First-principles data

SevenNet-0 (machine-learned potential) predicts that Ce2U2B3C5 (space group Pmm2) (remark: doubtful: the cell and its end members may not have kept one structure) has a mixing enthalpy with respect to Pmm2 U₄B₃C₅ and Pmm2 Ce₄B₃C₅ of 20.43 meV per atom.